Relaxed structures from a DFT study of Be on Ga's site next to interstitial H in InGaAs2 (P-4m2); In and Ga in alternate (001) planes (the real alloy is mostly random)

They can include metastable forms, forms that only their symmetry keeps from distorting, and reference structures, such as a clean host or a free molecule. Many lattices were held, and may come from another functional. Learned potentials proposed many of the starting structures, and made any amorphous part.

A supercell with the defect (108 As, 1 Be, 53 Ga, 1 H and 54 In atoms), relaxed in r2SCAN:
217
Lattice="12.459 -12.459 0 12.459 12.459 0 0 0 17.7673" pbc="T T T"
In 12.464 -4.152 0.01
In 16.615 -4.152 0.001
In 4.156 -4.148 0.003
In 8.307 -4.147 0
In 8.305 0.003 0
In 12.456 0.001 0.001
In 16.602 -0.002 -0.001
In 8.305 4.154 0
In 12.456 4.157 0.001
In 16.602 4.161 0
In 8.307 8.305 0
In 12.464 8.309 0.01
In 4.161 0.033 0.053
In 4.16 4.127 0.053
As 12.116 -10.381 1.4
As 8.304 -6.224 1.61
As 12.475 -6.225 1.631
As 16.629 -6.225 1.612
As 4.17 -2.076 1.613
As 8.312 -2.073 1.61
As 12.461 -2.075 1.612
As 16.612 -2.077 1.611
As 20.762 -2.077 1.61
As 8.319 2.079 1.608
As 12.45 2.079 1.608
As 16.578 2.079 1.602
As 20.678 2.078 1.59
As 8.312 6.231 1.61
As 12.461 6.231 1.612
As 16.612 6.235 1.611
As 12.475 10.382 1.631
As 4.129 2.081 1.691
H 13.318 -10.378 2.345
Ga 14.57 -6.291 2.979
Ga 10.379 -6.238 2.961
Ga 6.241 -2.074 2.97
Ga 10.385 -2.081 2.964
Ga 14.537 -2.097 2.965
Ga 18.687 -2.08 2.966
Ga 22.838 -2.074 2.96
Ga 2.11 -2.02 2.98
Ga 6.247 2.074 2.952
Ga 10.384 2.073 2.966
Ga 14.518 2.074 2.965
Ga 18.634 2.074 2.966
Ga 22.689 2.074 2.991
Ga 6.241 6.222 2.97
Ga 10.385 6.228 2.964
Ga 14.537 6.245 2.965
Ga 18.687 6.227 2.966
Be 2.545 2.073 3.246
As 14.564 -8.421 4.248
As 2.104 0.112 4.249
As 10.386 -8.309 4.324
As 6.233 -4.155 4.317
As 10.387 -4.16 4.315
As 14.539 -4.187 4.309
As 18.692 -4.155 4.317
As 6.24 0.001 4.322
As 10.386 -0.004 4.318
As 14.535 -0.011 4.314
As 18.686 -0.002 4.319
As 22.844 -0.001 4.325
As 6.239 4.147 4.322
As 10.386 4.152 4.318
As 14.535 4.16 4.314
As 18.686 4.151 4.319
As 10.386 8.309 4.314
As 14.539 8.336 4.31
In 8.307 -8.302 5.93
In 12.513 -8.338 5.886
In 16.599 -8.303 5.909
In 8.309 -4.151 5.924
In 12.467 -4.163 5.921
In 16.611 -4.155 5.921
In 4.152 -4.147 5.921
In 0.053 0.036 5.886
In 4.14 0.001 5.908
In 8.311 0.001 5.929
In 12.462 -0.002 5.926
In 16.609 -0.002 5.926
In 20.765 0 5.93
In 8.311 4.156 5.928
In 12.462 4.159 5.925
In 16.609 4.159 5.926
In 8.309 8.308 5.923
In 12.466 8.319 5.92
As 12.465 -10.38 7.534
As 12.466 -6.256 7.505
As 8.306 -6.226 7.534
As 16.611 -6.234 7.526
As 4.152 -2.067 7.525
As 8.309 -2.076 7.534
As 12.461 -2.083 7.529
As 16.61 -2.08 7.532
As 20.765 -2.076 7.534
As 4.161 2.078 7.525
As 8.309 2.078 7.535
As 12.459 2.079 7.531
As 16.609 2.079 7.53
As 20.765 2.078 7.534
As 8.31 6.234 7.534
As 12.46 6.24 7.528
As 16.61 6.237 7.531
As 12.466 10.412 7.505
Ga 10.386 -10.386 8.881
Ga 6.227 -6.229 8.883
Ga 10.393 -6.242 8.871
Ga 14.533 -6.239 8.874
Ga 2.074 -2.073 8.873
Ga 6.228 -2.073 8.878
Ga 10.386 -2.085 8.884
Ga 14.534 -2.084 8.883
Ga 18.686 -2.083 8.883
Ga 2.087 2.073 8.881
Ga 6.23 2.073 8.883
Ga 10.384 2.073 8.885
Ga 14.534 2.073 8.883
Ga 18.685 2.073 8.882
Ga 6.228 6.22 8.879
Ga 10.386 6.231 8.884
Ga 14.534 6.231 8.883
Ga 10.393 10.389 8.87
As 10.386 -8.31 10.235
As 14.539 -8.31 10.236
As 10.387 -4.165 10.231
As 14.532 -4.163 10.232
As 18.684 -4.161 10.232
As 6.224 -4.149 10.231
As 2.08 -0.002 10.236
As 6.232 -0.001 10.239
As 10.384 -0.005 10.237
As 14.533 -0.005 10.235
As 18.684 -0.004 10.234
As 22.845 -0.001 10.235
As 6.232 4.148 10.239
As 10.384 4.153 10.236
As 14.533 4.153 10.235
As 18.685 4.152 10.234
As 10.388 8.313 10.231
As 14.533 8.311 10.232
In 8.305 -8.301 11.837
In 12.463 -8.303 11.843
In 12.46 -4.157 11.845
In 16.609 -4.157 11.84
In 4.149 -4.145 11.84
In 8.303 -4.142 11.832
In 0.003 0.001 11.843
In 4.154 0.004 11.846
In 8.308 0.002 11.848
In 12.459 0 11.845
In 16.609 0 11.842
In 20.763 -0.001 11.837
In 4.154 4.152 11.845
In 8.307 4.154 11.847
In 12.459 4.157 11.845
In 16.609 4.157 11.842
In 8.304 8.299 11.832
In 12.461 8.314 11.844
As 8.294 -6.219 13.439
As 16.605 -2.08 13.448
As 20.754 -2.083 13.439
As 16.606 2.079 13.449
As 20.757 2.078 13.444
As 16.605 6.237 13.449
As 12.459 -10.38 13.454
As 12.46 -6.231 13.458
As 16.613 -6.23 13.455
As 4.154 -2.072 13.455
As 8.304 -2.075 13.457
As 12.456 -2.079 13.452
As 4.152 2.078 13.458
As 8.303 2.078 13.457
As 12.456 2.079 13.452
As 8.304 6.23 13.457
As 12.456 6.236 13.452
As 12.461 10.388 13.458
Ga 10.368 -6.219 14.787
Ga 14.542 -6.236 14.811
Ga 2.083 -2.077 14.811
Ga 6.226 -2.072 14.814
Ga 10.382 -2.081 14.807
Ga 14.531 -2.083 14.805
Ga 18.681 -2.086 14.799
Ga 2.073 2.074 14.81
Ga 6.228 2.073 14.814
Ga 10.381 2.073 14.806
Ga 14.531 2.074 14.804
Ga 18.681 2.074 14.801
Ga 22.835 2.073 14.792
Ga 6.226 6.219 14.814
Ga 10.382 6.227 14.807
Ga 14.531 6.23 14.805
Ga 18.681 6.233 14.799
Ga 10.368 10.367 14.788
As 10.351 -8.295 16.132
As 22.812 -0.015 16.133
As 14.561 -8.313 16.172
As 6.231 -4.153 16.159
As 10.387 -4.158 16.163
As 14.537 -4.158 16.163
As 18.689 -4.157 16.159
As 2.103 0.003 16.171
As 6.216 0.004 16.175
As 10.381 -0.003 16.159
As 14.529 -0.004 16.157
As 18.675 -0.006 16.151
As 6.216 4.145 16.175
As 10.381 4.152 16.158
As 14.529 4.153 16.157
As 18.674 4.155 16.152
As 10.387 8.305 16.162
As 14.536 8.306 16.163
In 12.442 -8.214 17.702
In 12.445 12.37 17.703
In 20.745 -0.011 17.76
In 20.744 4.168 17.76

A supercell with the defect (108 As, 1 Be, 53 Ga and 54 In atoms, charge -1), relaxed in r2SCAN:
216
Lattice="12.459 -12.459 0 12.459 12.459 0 0 0 17.7673" pbc="T T T"
In 12.467 -12.399 0.046
In 12.468 -8.359 0.045
In 8.315 -8.309 0.003
In 8.306 -4.151 0.005
In 12.46 -4.166 0.009
In 16.61 -4.166 0.009
In 20.765 -4.15 0.005
In 4.151 -4.133 0.011
In 8.297 0.009 0.002
In 12.457 0 0.004
In 16.613 0 0.005
In 20.774 0.009 0.002
In 4.144 0.06 0.046
In 4.143 4.1 0.045
In 8.297 4.15 0.003
In 12.457 4.159 0.005
In 16.614 4.159 0.005
In 12.46 8.326 0.01
As 8.309 -6.229 1.61
As 12.465 -6.241 1.61
As 16.606 -6.241 1.61
As 4.147 -2.059 1.611
As 8.303 -2.072 1.61
As 12.459 -2.08 1.609
As 16.612 -2.08 1.609
As 20.768 -2.072 1.61
As 8.278 2.079 1.615
As 12.452 2.079 1.611
As 16.618 2.079 1.611
As 20.793 2.079 1.616
As 8.303 6.23 1.61
As 12.459 6.239 1.61
As 16.612 6.239 1.61
As 12.465 10.4 1.611
As 12.587 -10.378 1.702
As 4.024 2.081 1.702
Ga 10.451 -10.385 2.934
Ga 6.16 2.074 2.934
Ga 14.535 -6.304 2.988
Ga 6.232 -6.229 2.962
Ga 10.392 -6.242 2.961
Ga 6.22 -2.07 2.961
Ga 10.38 -2.082 2.961
Ga 14.535 -2.098 2.964
Ga 18.691 -2.082 2.961
Ga 2.076 -2.009 2.991
Be 2.076 2.068 2.957
Ga 10.364 2.074 2.958
Ga 14.535 2.074 2.961
Ga 18.706 2.074 2.958
Ga 6.22 6.217 2.961
Ga 10.38 6.23 2.961
Ga 14.535 6.246 2.965
Ga 10.392 10.389 2.961
As 14.535 -8.443 4.219
As 2.076 0.129 4.224
As 10.395 -8.314 4.314
As 6.227 -4.152 4.313
As 10.385 -4.158 4.313
As 14.535 -4.184 4.307
As 18.686 -4.158 4.313
As 6.216 0.004 4.314
As 10.377 -0.002 4.313
As 14.535 -0.01 4.312
As 18.694 -0.002 4.314
As 22.854 0.004 4.314
As 6.216 4.145 4.313
As 10.377 4.151 4.314
As 14.535 4.158 4.312
As 18.694 4.151 4.314
As 10.385 8.307 4.313
As 14.535 8.332 4.309
In 8.321 -8.305 5.913
In 12.516 -8.315 5.875
In 16.554 -8.315 5.875
In 8.306 -4.151 5.918
In 12.465 -4.161 5.92
In 16.605 -4.161 5.92
In 4.147 -4.141 5.921
In 0.055 0.012 5.877
In 4.098 0.012 5.877
In 8.291 0.004 5.913
In 12.457 0 5.918
In 16.614 0 5.918
In 20.78 0.004 5.913
In 8.29 4.154 5.913
In 12.456 4.157 5.919
In 16.614 4.157 5.919
In 8.306 8.308 5.918
In 12.464 8.318 5.921
As 12.461 -10.381 7.512
As 8.308 -6.229 7.528
As 12.464 -6.248 7.513
As 16.606 -6.248 7.513
As 4.147 -2.055 7.515
As 8.303 -2.072 7.528
As 12.458 -2.079 7.528
As 16.612 -2.079 7.527
As 20.767 -2.072 7.528
As 4.15 2.078 7.512
As 8.302 2.079 7.528
As 12.458 2.079 7.529
As 16.613 2.079 7.529
As 20.769 2.079 7.529
As 8.303 6.23 7.528
As 12.458 6.236 7.528
As 16.612 6.236 7.528
As 12.465 10.404 7.515
Ga 10.395 -10.385 8.872
Ga 6.231 -6.23 8.881
Ga 10.392 -6.24 8.872
Ga 14.535 -6.236 8.873
Ga 2.076 -2.076 8.875
Ga 6.221 -2.072 8.873
Ga 10.381 -2.082 8.881
Ga 14.535 -2.082 8.881
Ga 18.69 -2.082 8.881
Ga 2.076 2.073 8.867
Ga 6.217 2.074 8.872
Ga 10.378 2.074 8.88
Ga 14.535 2.073 8.881
Ga 18.693 2.074 8.88
Ga 6.22 6.219 8.872
Ga 10.38 6.229 8.881
Ga 14.535 6.229 8.882
Ga 10.391 10.387 8.873
As 10.386 -8.311 10.234
As 14.535 -8.31 10.233
As 6.228 -4.15 10.234
As 10.384 -4.161 10.233
As 14.535 -4.159 10.234
As 18.687 -4.16 10.233
As 2.076 0 10.233
As 6.226 0.001 10.234
As 10.38 -0.003 10.236
As 14.535 -0.003 10.236
As 18.69 -0.003 10.236
As 22.845 0.001 10.234
As 6.226 4.148 10.234
As 10.38 4.151 10.236
As 14.535 4.151 10.236
As 18.691 4.151 10.236
As 10.384 8.309 10.234
As 14.535 8.307 10.235
In 12.462 -12.453 11.845
In 8.31 -8.304 11.845
In 12.462 -8.307 11.845
In 8.306 -4.151 11.845
In 12.459 -4.155 11.845
In 16.611 -4.156 11.845
In 20.764 -4.151 11.845
In 4.152 -4.145 11.846
In 4.149 0.006 11.845
In 8.301 0.003 11.844
In 12.458 0.001 11.845
In 16.613 0.001 11.845
In 20.769 0.003 11.845
In 4.149 4.152 11.845
In 8.301 4.155 11.845
In 12.458 4.157 11.846
In 16.613 4.157 11.845
In 12.459 8.314 11.846
As 12.46 -10.38 13.458
As 8.31 -6.229 13.457
As 12.461 -6.23 13.457
As 16.61 -6.231 13.456
As 4.15 -2.07 13.457
As 8.301 -2.072 13.457
As 12.458 -2.076 13.455
As 16.612 -2.076 13.455
As 20.769 -2.072 13.457
As 4.151 2.078 13.458
As 8.303 2.079 13.456
As 12.458 2.079 13.455
As 16.612 2.079 13.455
As 20.767 2.079 13.456
As 8.301 6.231 13.457
As 12.458 6.235 13.455
As 16.612 6.235 13.455
As 12.461 10.389 13.457
Ga 10.385 -10.385 14.815
Ga 6.231 -6.23 14.809
Ga 10.389 -6.241 14.816
Ga 14.535 -6.244 14.817
Ga 2.076 -2.066 14.819
Ga 6.223 -2.07 14.817
Ga 10.38 -2.081 14.809
Ga 14.535 -2.084 14.809
Ga 18.69 -2.081 14.809
Ga 2.076 2.074 14.822
Ga 6.227 2.074 14.815
Ga 10.38 2.074 14.808
Ga 14.535 2.074 14.808
Ga 18.69 2.074 14.808
Ga 6.222 6.218 14.816
Ga 10.38 6.23 14.809
Ga 14.535 6.232 14.81
Ga 10.389 10.389 14.817
As 10.401 -8.313 16.176
As 14.535 -8.31 16.178
As 6.227 -4.152 16.163
As 10.385 -4.158 16.163
As 14.535 -4.159 16.163
As 18.686 -4.158 16.163
As 2.076 0.002 16.179
As 6.21 0.005 16.176
As 10.378 -0.003 16.163
As 14.535 -0.003 16.161
As 18.692 -0.003 16.163
As 22.86 0.005 16.176
As 6.21 4.146 16.176
As 10.379 4.152 16.163
As 14.535 4.153 16.163
As 18.692 4.152 16.163
As 10.385 8.307 16.164
As 14.535 8.309 16.164
